- hexagonal niobium disilicide (P6$_{2}$22, #180), stoichiometric composition: r2SCAN + transition-state theory with r2SCAN vibrations (remark: this method missed its lab check on diffusion in compounds; a lower path may exist) in-plane (basal) diffusion activation energy Q at 300 °C for net transport of entire formula units (not tracer diffusion) 6.75 eV, log10 of the mass-transport (not tracer) diffusion coefficient of whole formula units in cm²/s at 100 °C in the basal plane -90.4, log10 of the mass-transport (not tracer) diffusion coefficient of whole formula units in cm²/s at 300 °C in the basal plane -58.5, log10 of the mass-transport (not tracer) diffusion coefficient of whole formula units in cm²/s at 400 °C in the basal plane -49.7, pre-exponential factor of the net-transport (non-tracer) diffusion coefficient of whole formula units in the basal plane 6 cm²/s, ΔV* of the net-transport diffusivity of whole formula units (not tracer), in the basal plane 1.16 atomic volumes
- 4H-silicon carbide, $\mathrm{Hg_{Si}}$ center, lowest-energy structure taken separately for each charge: HSE06 (remark: not checked against measurements) ΔV$_{rel}$ (q = -1, E$_{F}$ = E$_{V}$) 11.4 Å3, relaxation volume for q = -1, E$_{F}$ at the CBM 11.0 Å3, sensitivity of the defect formation energy to biaxial tensile strain in the (001) plane, charge state -1, electron chemical potential at the VBM -232 meV/%, strain derivative of the defect formation energy for uniaxial stress along [100] (tensile strain positive), charge state -1, E$_{F}$ at the VBM, minimum over defect orientations -133 meV/%, formation energy change per unit tensile strain under [100] uniaxial stress, highest value over orientations, q = -1, E$_{F}$ at the valence band maximum -71 meV/%